Simulation summary

Within r²SCAN+rVV10//rev-vdW-DF2, the reaction CH$_{2}$CHCH$_{2}$O* + O* → CH$_{2}$CHCHO* + OH* on the Ni(111) surface (remark: not checked against measurements) is found to have a reaction energy for separately adsorbed reactants and products of -0.25 eV.
Within ωB97M-V/SMD//B3LYP-D4, HF-mediated Ge–O bond breaking with H$_{3}$O⁺ participation in the oxidized-SiGe model compound Ge(OH)F$_{2}$-OSiH$_{3}$ in water (3 additional explicit water molecules, 1 M preassociated etchant, associative pathway) (remark: this method missed its lab check) is found to have an electronic energy of the reactant complex relative to the isolated reactants of -36.6 kJ mol⁻¹, an E$_{elec}$ rel. to isolated reactants (TS1, Ge-F formation/H transfer) of -34.8 kJ mol⁻¹, an electronic energy of intermediate 1 (adduct) referenced to the infinitely separated reactants of -83.2 kJ mol⁻¹, a relative electronic energy of TS2 (Ge-O forming and H transfer) vs. separated reactants of -54.9 kJ mol⁻¹, a ΔE$_{elec}$ of INT2 (adduct) vs. separated reactants of -104.6 kJ mol⁻¹ and a TS3 electronic energy relative to the sum of the isolated reactant energies (2-fold H transfer) of -80.9 kJ mol⁻¹.
Within r2SCAN meta-GGA, an O atom (neighbours Zn at 1.92 Å (which has 3 O), In at 2.06 Å (6 O), In at 2.09 Å (4 O); 2.63 Å from the defect) at an O vacancy (charge +2; the missing O was bonded to 3 In; nearest metals In at 2.4 Å, In at 2.5 Å, Zn at 2.8 Å, In at 3.2 Å and In at 3.4 Å) in amorphous ternary oxide containing indium and zinc in a mole ratio of 2 to 1 (remark: such values missed their lab check; a learned potential made the glass; the sign means little, as η is near 1) is found to have a C_Q (e²qQ/h) of ¹⁷O of 5.98 MHz and an asymmetry parameter of the nuclear quadrupole interaction of 0.96.
The band of the O-C stretch of CH bonded to two C and O (mixed with the C-C stretch of CH3 bonded to C; one mode per cell) at the reacting site after the step O-AlMe(OiPr)* + H2O → O-Al(OH)(OiPr)* + CH4 (earlier: AlMe2(OiPr) monomer binds at O-H and loses Me as CH4) on amorphous InGaZnO$_{4}$ with 6.9 OH/nm² (cell area 1.2 nm²) was studied in rev-vdW-DF2 (remark: not checked against measurements; one small patch, and a learned potential made the glass; the product may have lower forms), where its I$_{IR}$ per cell (E ⊥ surface) equals 22 km/mol.
Within RPBE ΔSCF on r²SCAN+rVV10 geometries, an N atom (in C2H5N; bonded to 2 C, and to Al and Ru of the surface) of reacted Ta(NMe2)5 (split into C8H24N4Ta (on Al and Ru), C2H5N (on Al and Ru) and H (on Ru)) on bare RuAl(110) surface (1.00 nm⁻² coverage) (remark: not checked against measurements; other products may be lower) is found to have a core-level N 1s binding-energy shift (relative to N bonded to 2 C and Ta in gaseous Ta(NMe2)5, a mean over 5 such atoms, after adding the adsorbate-free surface's work function) of 0.61 eV.
the reaction Si2Cl6* → SiCl2SiCl3* + Cl* on Si-terminated NbSi2(10-12) precovered with 5.2 Br per nm² (1.53 nm² cell) was studied in harmonic transition-state theory on RPBE//rev-vdW-DF2 (remark: DFT didn't follow the whole path; may be too fast, as any rise to the separated fragments isn't counted), where its log10 of the reactive sticking coefficient at 300 °C, neglecting site blocking by the layer equals -23.5.
A pair made of O-site Cl and O-site N (Cl$_{\mathrm{O}}$–N$_{\mathrm{O}}$) in monoclinic ZrO$_{2}$ (space group P2$_{1}$/c) (charge +1, spin 1/2, on the O site with 3 Zr at a mean 2.09 Å and the O site with 3 Zr at a mean 2.09 Å, about C1 symmetry, nucleus: O with 4 Zr at 2.19 to 2.31 Å, 2.89 Å from the atom with the most spin) was studied in r²SCAN on HSE06 geometries (remark: this charge is never the stable one; in a test radical the isotropic part was over 25% off the all-electron value), where its ¹⁷O isotropic hyperfine coupling constant equals -7.48 MHz and its axial component of the ¹⁷O hyperfine tensor, (A∥ − A$_{iso}$)/2 equals -3.16 MHz.
Within rev-vdW-DF2, the reaction Hf(cyclo[C(CH2)CHCHCHCH])* → Hf* + cyclo[C(CH2)CHCHCHCH]* on Hf/N-terminated HfN(100) (remark: this method puts whole depositions too far uphill) is found to have a reaction energy for separately adsorbed reactants and products of 1.19 eV.
Within rev-vdW-DF2, the reaction Ni(CH$_{2}$CHCH$_{2}$)$_{2}$* + H* → Ni(CH$_{2}$CHCH$_{2}$)* + CH$_{3}$CHCH$_{2}$* on Al-terminated NiAl(100) (remark: this method missed its lab check; only an estimate, as no saddle converged) is found to have an E$_{TS}$ − E$_{IS}$, with the reactants adsorbed separately as the initial state of 1.07 eV.
Within ωB97M-V/SMD//B3LYP-D4, the first transition state in the aqueous cleavage of the Mo-N bond of MoO2(OH)-NHMoO2OH (a cluster model of the oxidised surface of a nitride of Mo) by HF2⁻ (3 further explicit waters, etchant at 1 mol/L, a path on which the metal first binds the new group; at this point: Mo-F forms) is found to have a Mo–N(leaving group) Wiberg bond index of 0.52, a partial charge on the central Mo from IAO population analysis of 1.82 e, a net atomic charge of the leaving N from IAO population analysis of -0.94 e and a Mo-F WBO (bond being formed) of 0.04.
Within DFT (PBEsol), an adsorbed 6-atom W cluster on the clean hexagonal La$_{2}$O$_{3}$ (0001) facet (non-reacted adsorption configuration) (remark: the same calculation in r2SCAN+rVV10 missed its lab check; rests on an intact structure that is metastable against reacting with the surface; the flat form isn't level) is found to have an energy change on going from the flat-lying to the heaped or upright form of -0.67 eV.
Within ωB97M-V/SMD//B3LYP-D4, the cleavage of the Hf–O bond by aqueous OH⁻ in the Hf(OH)$_{3}$-OHf(OH)$_{3}$ cluster model of HfO$_{2}$ (1 M etchant, +4 explicit H2O, hydrolytic cleavage) (remark: this method missed its lab check; the metal has fewer neighbors than in many solids, so may react far more easily than its film; the metal may hold too few waters; ωB97M-V's barriers on metals are below measured ones; forms with a further bridge, which can be much lower, were left out) is found to have an implicit solvation contribution to the free energy barrier at 25 °C of 7.4 kJ mol⁻¹, a zero-point energy contribution to the Gibbs free energy of activation at 25 °C of 2.5 kJ mol⁻¹ and a thermal enthalpy contribution to the Gibbs free energy of activation at 25 °C of -3.1 kJ mol⁻¹.
Within ωB97X-D3(BJ), the reactant-side complex (gas-phase protolysis, Nb(NH$_{2}$)$_{2}$F$_{3}$ + NH$_{3}$ → Nb(NH$_{2}$)$_{3}$F$_{2}$ + HF) (singlet spin state) is found to have a Nb–F distance (bond broken in the reaction) of 1.93 Å, a niobium-fluorine bond order from Mayer analysis for the bond that the reaction breaks of 0.82, a H–N distance (bond broken in the reaction) of 1.02 Å, a hydrogen-nitrogen bond order from Mayer analysis for the bond that the reaction breaks of 0.96, a niobium–nitrogen distance for the bond that the reaction forms of 2.38 Å and a bond order (Mayer) of the Nb–N bond formed on going from reactants to products of 0.36.
Within LAK with a full core hole on r²SCAN geometries, an O atom (neighbours Zn at 1.89 Å (which has 4 O), Zn at 1.95 Å (4 O), Zn at 1.97 Å (4 O), Zn at 2.07 Å (4 O); 3.86 Å from the defect) at an O vacancy (charge 0; the missing O was bonded to 2 In and 2 Zn; nearest metals In at 1.5 Å, Zn at 2.0 Å, In at 2.5 Å, Zn at 2.5 Å and Zn at 3.3 Å) in amorphous ternary oxide containing indium and zinc in a mole ratio of 1 to 5 (convolved with a 1 eV broadening function, energies calibrated on the observed peak of ZnO) (remark: not checked against measurements; a learned potential made the glass; includes a lasting rearrangement of the glass) is found to have an O K-edge absorption cross section at the 1st of 2 peaks of 0.97 Mb and a X-ray absorption cross-section σ at the 2nd of 2 O K-edge peaks of 0.47 Mb.
Within harmonic transition-state theory on r²SCAN+rVV10//rev-vdW-DF2, the reaction HF* → F* + H* on Si-terminated tetragonal WSi2(112) precovered with 16.9 F per nm² (1.24 nm² cell) (remark: the same calculation in rev-vdW-DF2 missed its lab check on clean surfaces' barriers; the layer has a lower arrangement that the search missed; the surface itself rearranges; may include a further rebuilding of the surface) is found to have a log10 of the reactive sticking coefficient at 300 °C, neglecting site blocking by the layer of -5.9.
Within r²SCAN+rVV10, tetragonal (P4mm) PbZr$_{0.5}$Ti$_{0.5}$O$_{3}$(001) sandwiched between short-circuited V(001) electrodes (17 cation planes thick, ending in (Zr,Ti)O2, ordered alloy, bcc V strained to fit the film, abrupt single-domain model, at the interface that the polarization points away from) (remark: not checked against measurements; the electrode is strained by up to 5.3%) is found to have an interlayer spacing between the last cation layer of the film and the first electrode layer of 2.35 Å, a corrugation of the electrode plane nearest the film of 0.01 Å, an electrode Bader charge (half nearest the interface) of 4.19 e/nm², a mean Bader charge q$_{Bader}$ of the film's outermost O of -1.29 e and a Δz$_{max}$ of the film's O beyond its outermost cations of 0.43 Å.
An O atom (in AlHO; bonded to H and Al) of the adsorbed product of the step (O)2AlMe* + H2O → (O)2Al(OH)* + CH4 (earlier: AlMe3 monomer binds at O-H and loses Me as CH4, then the grafted group loses Me as CH4 to another O-H) on hydroxylated α-Al2O3(0001), with 15.3 bridging OH per nm² (coverage 0.73 per nm²) was studied in r²SCAN ΔSCF on r²SCAN+rVV10 geometries (remark: its lab check passed, but had no case like this; the product may have lower forms), where its O 1s CLS relative to the substrate component equals 1.52 eV and its initial-state part of BE(O 1s) − BE(substrate O 1s) equals 0.25 eV.
Within HSE06 hybrid DFT, V_As near the In$_{0.5}$Al$_{0.5}$As/In$_{0.5}$Ga$_{0.5}$As(001) interface, with the In$_{0.5}$Al$_{0.5}$As pseudomorphic (3.7 Å from interface 1 on the In$_{0.5}$Ga$_{0.5}$As side, at a site with 2 Ga and 2 In nearest neighbours) (remark: one site in one model; a metastable level; this method missed its lab check) is found to have a vertical transition level relative to the valence band maximum of In$_{0.5}$Ga$_{0.5}$As, q = +3 → +2 of 0.51 eV, a Franck-Condon shift in the final state of the +3 → +2 charge transition of 0.51 eV and a mass-weighted distortion ΔQ (+3/+2) of 10.1 amu^½ Å.
Within PBEsol on HSE06 geometries, Sc on Al's site next to interstitial N in wurtzite AlN (space group P63mc) (charge 0, spin 1/2, about Cs symmetry, nucleus: N with 4 Al at 1.87 to 1.91 Å, 3.01 Å from the atom with the most spin, mean of 2 alike) is found to have an a$_{iso}$(¹⁴N) of 3.08 MHz, a ¹⁴N dipolar HFCC A$_{dip}$ (A∥ = A$_{iso}$ + 2A_dip) of 0.81 MHz, a quadrupolar coupling constant C$_{Q}$ for nitrogen-14 of 0.23 MHz and an integrated spin magnetization in the atom's Voronoi volume of 0.015 electrons.
Within r²SCAN+rVV10, polar orthorhombic (space group No. 29) Hf$_{0.5}$Zr$_{0.5}$O$_{2}$ co-substituted with Al (3.12% of cation sites) and Sc (3.12% of cation sites) plus compensating O-site vacancies (1.56% of O sites) (zero stress, one Hf$_{15}$Zr$_{15}$AlScO$_{63}$ SQS supercell, coherent switching path through the t-phase) (remark: not checked against measurements) is found to have an energy barrier to polarisation reversal, ΔE$_{b}$ of 47.1 meV per formula unit, an E$_{reversed}$ − E$_{initial}$ (dopants fixed in place) of 15.6 meV per formula unit and a switched charge density along c divided by two (P$_{s}$) of 48.0 μC/cm².
Sc on Ti's site in tetragonal SrTiO3 (space group I4/mcm) (charge -1, atom: O with 1 Ti at 1.88 Å, 1 Sc at 2.04 Å and 4 Sr at 2.66 to 2.88 Å, 2.0 Å from the defect) was studied in r2SCAN meta-GGA, where its ground-state q$_{Bader}$(O) equals -1.33 e and its change in O Bader charge relative to the perfect crystal equals -0.02 e.
Within HSE06 hybrid DFT, polar orthorhombic (Pca21) HfO2 with Sr on 6.25% of the cation sites and W on 6.25% of the cation sites (stress-free, one quasi-random Hf28Sr2W2O64 cell, single domain, axis 1 the long one and 3 along the polarization as counted from fluorite) (remark: not checked against measurements) is found to have a piezoelectric charge constant d33 of -2.1 pm/V, a piezoelectric charge constant d31 of -9.9 pm/V, a piezoelectric charge constant d32 of -1.2 pm/V, a piezoelectric charge constant d15 of -5.8 pm/V, a piezoelectric charge constant d24 of 5.6 pm/V and a d$_{33,f}$ with in-plane substrate clamping, along c of -4.50 pm/V.
Within HSE06 on r²SCAN+rVV10 geometries, vacancy-compensated Ba-doped Hf$_{0.5}$Zr$_{0.5}$O$_{2}$ in the antipolar Pbca structure, 6.25% Ba on cation sites, 3.12% V_O on O sites (Hf$_{15}$Zr$_{15}$Ba$_{2}$O$_{62}$ SQS supercell, one configuration, matched to the polar phase's (111) plane at 0% biaxial strain, own lowest-energy orientation) (remark: not checked against measurements) is found to have a highest occupied state relative to that of the polar Pca2_1 film (anion alignment) of -0.12 eV and an anion-aligned conduction band edge, with the polar Pca21 film's conduction band edge as zero of 0.05 eV.
An In atom (bonded to 5 O; 3.66 Å from the defect) at an O vacancy holding one H (charge +1; as H on metal; the missing O was bonded to 2 In and 2 Zn; nearest metals In at 1.9 Å, Zn at 2.0 Å, Zn at 2.4 Å, In at 2.6 Å and Ga at 3.5 Å) in amorphous In-Ga-Zn oxide (In:Ga:Zn = 5:1:3) was studied in r2SCAN meta-GGA (remark: not checked against measurements; a learned potential made the glass; without the cell's charged background, about 0.2 eV higher per unit of positive charge; with the core hole its sign may differ), where its ΔE$_{B}$(In 1s, initial state) with respect to the pristine-film In average equals 0.03 eV and its initial-state ΔBE(In 1s) vs. the same atom without the defect equals -0.05 eV.
The reaction Si-CH3 + H2S → Si-SH + CH4 of one molecule with one Si-CH3 bond in porous methylated silica glass (SiCOH) containing two CH3 groups per three Si (modeled by Si$_{27}$C$_{18}$O$_{45}$H$_{54}$) (for one 1.84 Å Si–C bond selected for low transition-state energy, attacked Si coordinated by 3 O and 1 C, leaving C by 3 H and 1 Si, at 111°, 111° and 111° to the breaking bond) was studied in transition-state theory on r²SCAN+rVV10 (remark: not checked against measurements; the glass is a bond-switching model; may be several orders of magnitude too high; no tunnelling or back reaction), where its log10 of the reaction rate constant k in s⁻¹ at 25 °C, starting from the molecular precursor state beside the bond equals -29.5 and its log₁₀ k$_{eff}$ (effective rate per bond in s⁻¹, equilibrium with 1 bar gas, 25 °C) equals -30.4.
Within r²SCAN on r²SCAN+rVV10 geometries, a Si atom (in C2H7NSi; bonded to H and N, and to N of the surface) of the adsorbed product of the step N-SiH(NMe2)2* + H → N-SiH(NMe2)* + HNMe2 (earlier: SiH(NMe2)3 binds at N-H and loses NMe2 as HNMe2) on NH$_{2}$/NH-terminated β-Si$_{3}$N$_{4}$(0001) with 6.0 NH$_{2}$ nm⁻² and 6.0 NH nm⁻² (0.67 nm⁻² coverage) (remark: the product may have lower forms) is found to have a Bader atomic charge q(Si) in the electronic ground state of 2.13 e, a net Bader charge of the core-ionized silicon atom, core-hole charge included of 1.89 e, a Si local magnetic moment (spin part, ground state) of 0.23 μB, an on-site spin magnetic moment μ$_{s}$ of Si (XPS final state, with core hole) of 0.19 μB and a ΔN$_{Bader}$ of the adsorbate (core-hole state minus ground state, overestimates charge transfer) of 0.44.
Within r²SCAN+rVV10, the etch step (*Si)SiBr3 + HBr(g) → *SiH + SiBr4(g) (HBr breaking the last Si-Si back bond; once the site has reacted with 2 HBr) on Si(111) with a monolayer of H (one on each outermost Si atom) (1.15 nm² surface cell) (remark: may include the relief of strain in an etched pit) is found to have a newly formed Si–H bond distance in the product state of 1.47 Å.
Within rev-vdW-DF2, an adsorbed Cl atom on the Si-terminated CoSi$_{2}$(111) surface precovered with 10.8 H atoms/nm² (surface cell area 1.12 nm²) is found to have a Bader net charge Q$_{ads}$ of -0.73 e, a Δφ on adsorption of 0.35 eV and a highest-frequency harmonic mode of the adsorbate of 301 cm-1.
Within optB88-vdW//rev-vdW-DF2, the reaction cyclo[CH(Si)CHCHCHCH]* → (Cp)* + Si* on Mo/Si-terminated tetragonal MoSi2(110) (remark: not checked against measurements) is found to have a reaction energy for separately adsorbed reactants and products of -0.29 eV.
the reaction Rh(acac) + HF → RhH(acac)F in the gas phase (acac: acetylacetonate) was studied in PW6B95-D3(BJ)//ωB97X-D3(BJ) (remark: the same calculation in ωB97M-V missed its lab check on activation energies; a ground state's spin is unsure), where its enthalpic barrier at 298 K from infinitely separated reactants along the triplet reaction path equals 53.8 kJ mol⁻¹.
Interstitial S in ZrSi2 (space group Cmcm) (S takes a site of Si and pushes that atom out, under 1 bar of S2, if no compound forms) was studied in PBEsol on rescaled r²SCAN geometries (remark: not checked against measurements), where its log10 of the equilibrium concentration of dissolved S in atoms per host atom at 100 °C equals -36.0, its log10 of the equilibrium concentration of dissolved S in atoms per host atom at 400 °C equals -21.9 and its log10 of the equilibrium concentration of dissolved S in atoms per host atom at 800 °C equals -15.3.
Within r²SCAN+rVV10 + harmonic transition-state theory, a non-bridging O bonded to one Hf near the a-HfO$_{2}$/1L MoS$_{2}$ interface (1.4 Å into the amorphous HfO2 from interface 1, total charge 0, reaction: O-H + H′2 → O-H′ + HH′) (remark: one path at one site in one model; more than one step, with one saddle converged; only H's modes are counted; no tunnelling; not checked against measurements) is found to have a KIE (k$_{H}$/k$_{D}$) of the forward reaction at 125 °C of 4.0, a KIE (k$_{H}$/k$_{D}$) of the forward reaction at 400 °C of 2.6, a hydrogen/deuterium rate ratio of the back reaction at 125 °C of 4.0 and a hydrogen/deuterium rate ratio of the back reaction at 400 °C of 2.6.